First-principles data

GaAlNP (P3m1), (11-20) surface, 7.0 Å film by DFT-PBEsol -> surface energy 0.45 J/m^2
NaS2 (I-42d), (110) slab, 6.9 Å thick film by optB88-vdW (remark: doubtful: it includes the strain energy of another functional's geometry) -> surface energy 0.48 J/m^2